Calculated properties

## MgZn4Se3Te2 [Cm], -2% biaxial strain in the (001) plane
PBEsol+D3 results
calculated minimum direct band gap: 1.282 eV

## ordered Ga₀.₂In₀.₈P₀.₄As₀.₆ [Imm2]
DFT-r2SCAN results
calculated minimum direct band gap: 0.476 eV